Calculated properties

Calculations on a pair made of a silicon-for-hafnium substitution and a vacant oxygen site in ferroelectric orthorhombic HfO2 (charge 0, at a 3-fold site of O, C1 symmetry, atom: the defect's Si, with 3 O as neighbours) with r2SCAN yield a single-atom spring constant k_max along the stiffest direction with all other atoms clamped of 21.1 eV/Å², a second-largest eigenvalue of the single-atom Hessian (all other atoms frozen) of 15.5 eV/Å² and an on-site force constant along the softest direction (all other atoms fixed) of 9.57 eV/Å².